According to r2SCAN, an upper bound, monoclinic Rb3Fe2GaO6 in P21, no. 4 has an E_nonpolar − E_polar of -4.2 meV atom⁻¹ and a polarization switching barrier of 6.9 meV atom⁻¹.
At the r2SCAN, an upper bound level, wurtzite AlN in P63mc, no. 186 shows an E_nonpolar − E_polar of 112.2 meV atom⁻¹ and a polarization switching barrier of 119.1 meV atom⁻¹.